compound & method & remark & segregation energy from its most stable site in bulk Ru (negative if bound) [eV] \\
\hline
N diffusion along the Σ13 (31-40)[0001] symmetric tilt grain boundary in hcp Ru & RPBE & the same calculation in r2SCAN missed its lab check & -1.39 \\